Computed values

crystal; space group; case; theory; remark; result
ZnPt2ScSr; I-4m2; (100) slab, 10.4 Å film; HSE06; doubtful: it includes the strain energy of another functional's geometry; surface energy 1.0 J/m2
VMgO3; Cmcm; -; PBEsol; -; "GH 34.61 GPa; modulus of elasticity (Hill average) 94.40 GPa; max. atomic spin moment ms 0.754 Bohr magnetons; polycrystalline Poisson's ratio ν (Hill average) 0.364"
Sr2AlGeP; P21/m; -; HSE06; -; "calculated largest eigenvalue gap in the neighborhood of the Fermi level 0.708 eV; calculated occupied-unoccupied gap 0.708 eV"
Pb8S5Se3; Pm; neutral Pb-on-S antisite (site 1 of 5), 32-atom cell, from the pure elements; WC; doubtful: it includes the strain energy of another functional's geometry; energy of formation 3.3 eV
GaAlAs2; P3m1; neutral Ga vacancy (site 1 of 3), 48-atom cell; r2SCAN; -; "mean outward displacement of first-shell atoms from the defect site -0.100 Å; largest displacement of a host atom 0.116 Å"
Ga4Ni3IrY2; C222; -; HSE06; -; DOS within ~0.4 eV of EF 0.462 states/eV per atom
CuIr4; I4/m; -; r2SCAN+SOC; -; DOS within ~0.2 eV of EF 0.875 states/eV per atom
Ta2CN; P-6m2; -; r2SCAN; -; "DOS within ~0.2 eV of EF 0.498 states/eV per atom; average Fermi velocity 4.016 10⁵ m/s"
Sr2BaO3; Immm; -; r2SCAN+D4; -; mean atomic volume 18 A^3/atom
SnLa4AsS2; P2/m; neutral H at an interstitial site (H_{i}), 32-atom cell; HISS; -; DOS within ~0.4 eV of EF 0.224 states/eV per atom
CuSnSb; P3m1; neutral Sn vacancy, 27-atom cell, from the pure elements; LDA; doubtful: it includes the strain energy of another functional's geometry; energy of formation 1.5 eV
Ga4InP3NSb; Cm; -; PET-OMat-S (machine-learned potential); -; "GH 41.28 GPa; modulus of elasticity (Hill average) 103.9 GPa; largest normal-mode wavenumber at the simulation cell's Brillouin-zone center 513.7 cm-1; E_mix (ref. InGa4P4Sb and InGa4N4Sb, both Cm) 25.60 meV/atom; polycrystalline Poisson's ratio ν (Hill average) 0.259; empirically predicted hardness HV 6.234 GPa"
Sn2Ir2Ca; P4/nmm; (110) slab, 8.7 Å film; HISS+SOC; -; electron work function 4.3 eV
Ni2RhSc4; R-3m; (0001) slab, 21.6 Å film; LDA; doubtful: it includes the strain energy of another functional's geometry; surface energy 1.3 J/m2
Pt2Ta2ZrSe10; P3m1; Sb incorporated on the Pt sublattice (Sb_{Pt}) (site 2 of 2), 1 in 6; HSE06+D3(BJ); -; DOS within ~0.4 eV of EF 0.284 states/eV per atom
SrN6; Fddd; O incorporated on the N sublattice (O_{N}) (3-fold site), 1 in 36; r2SCAN; -; "unit-cell parameter a 6.101 Å; lattice constant b 11.55 Å; unit-cell parameter c 11.80 Å; mean nearest-neighbor distance dNN of the dopant site 1.315 Å; change in average atomic volume -0.339 %"
Mg2Ca6O; Fm-3m; N incorporated on the O sublattice (N_{O}), 1 in 4; LDA; -; DOS within ~0.4 eV of EF 0.836 states/eV per atom
Ni4NbP2; P4_2/mnm; -; r2SCAN; -; mean atomic volume 12 A^3/atom
Sn7Ge6Si3; Pm; neutral antisite Ge on the Si sublattice (Ge_{Si}) (site 1 of 3), 32-atom cell, from the pure elements; r2SCAN+rVV10; -; energy of formation -0.1 eV
HfNi2Si2; I4/mmm; Bi substituting for Ni, 25% Bi; r2SCAN; -; DOS within ~0.4 eV of EF 0.429 states/eV per atom
BiRhS2; R-3m; neutral antisite Bi on the S sublattice (Bi_{S}), 28-atom cell; r2SCAN+SOC; doubtful; DOS within ~0.4 eV of EF 0.333 states/eV per atom
Ga2CuAgSe2Te2; C2; Sb incorporated on the Te sublattice (Sb_{Te}), 1 in 10; r2SCAN; -; ΔE_sub 1.1 eV
PtPd3P; C2/m; (110) surface, 10.6 Å film; rev-vdW-DF2; -; electron work function 4.9 eV
L12 Ni3Ge; -; Bi incorporated on the Ge sublattice (Bi_{Ge}), 1 in 8; PBEsol; -; DOS within ~0.4 eV of EF 0.633 states/eV per atom